DFT results

formula, space group, case, theory, remark, E_surf [J/m^2]
Nb2W2Mo3, C2/m, "(001) surface, 21.1 Å film", SG4, doubtful: it includes the strain energy of another functional's geometry, 3.72
orthorhombic Rh3 Ti1 Zr2 (001) surface, Immm, 14.6 Å film, PBEsol, -, 1.69